First-principles data

tetragonal BaNd2CuO5 (space group P4/mbm, tetragonal) / PBE0 (remark: 4f moments left out) / Cu spin moment 0.69 Bohr magnetons